- amorphous InGaZnO4, O atom (neighbours Zn at 1.84 Å (which has 4 O), Ga at 1.91 Å (5 O), In at 2.15 Å (6 O)), defect-free, quenched sample 1, 1 eV broadening, energy scale calibrated to ZnO's measured peak: r2SCAN with half a core hole (remark: not checked against measurements; a learned potential made the glass) O K-edge σ_abs at peak 1 of 3 0.84 Mb, O K-edge absorption cross section at the 2nd of 3 peaks 0.91 Mb, O K-edge XAS peak height (absolute cross section, 3rd of 3 peaks) 1.03 Mb